| compound | system | method | remark | result |
|---|---|---|---|---|
| Mo(NH)F6* + H* → Mo(NH)F5* + HF* on the Mo/N-terminated β-Mo2N(001) surface | - | harmonic transition-state theory on RPBE//rev-vdW-DF2 | only an estimate, as no saddle converged | log10 of the forward rate constant in s⁻¹ (200 °C, per site at unit coverages) 4.0; log10 of the forward rate constant in s⁻¹ (300 °C, per site at unit coverages) 5.7; log10 of the forward rate constant in s⁻¹ (400 °C, per site at unit coverages) 6.9; log10 of the backward rate constant in s⁻¹ (300 °C, per site at unit coverages) 5.7 |
| step in which adsorbed CCH2CHC and adsorbed O react to give adsorbed CCHCHC and adsorbed OH on Rh(211) | - | harmonic transition-state theory on RPBE//rev-vdW-DF2 | - | log10 of the forward rate constant in s⁻¹ (200 °C, per site at unit coverages) 3.2; log10 of the forward rate constant in s⁻¹ (300 °C, per site at unit coverages) 4.9; log10 of the forward rate constant in s⁻¹ (400 °C, per site at unit coverages) 6.1; log10 of the backward rate constant in s⁻¹ (300 °C, per site at unit coverages) 1.7 |
| reaction Ru(acac)* → Ru* + acac* on Ru(10-15) | acac: acetylacetonate | harmonic transition-state theory on optB88-vdW//rev-vdW-DF2 | the same calculation in rev-vdW-DF2 missed its lab check on barriers | log10 of the forward rate constant in s⁻¹ (200 °C) 7.0; log10 of the forward rate constant in s⁻¹ (300 °C) 8.0; log10 of the forward rate constant in s⁻¹ (400 °C) 8.6; log10 of the backward rate constant in s⁻¹ (300 °C, per site at unit coverages) 7.1 |
| scission of surface-bound CH3N(CH)CH into surface-bound CH3NCH and CH on Mo(110) | - | harmonic transition-state theory on RPBE//rev-vdW-DF2 | - | log10 of the forward rate constant in s⁻¹ (200 °C) 6.2; log10 of the forward rate constant in s⁻¹ (300 °C) 7.5; log10 of the forward rate constant in s⁻¹ (400 °C) 8.5; log10 of the backward rate constant in s⁻¹ (300 °C, per site at unit coverages) -7.5 |